DFT results

crystal & system & method & remark & binding energy (positive if bound) relative to interstitial H 7.0 Å into the 4H-SiC (Fermi level at the VBM of 4H-SiC) [eV] \\
\hline
carbon substituting for silicon with added hydrogen close to the interface of SiO$_2$ with the (0001) and (000-1) faces of 4H-SiC & 1.4 Å from the SiO$_2$/4H-SiC(000$\bar{1}$) C-face interface (interface 2), on the 4H-SiC side & r2SCAN meta-GGA & one site in one model; includes a wider rearrangement of the stack; not checked against measurements & 1.31 \\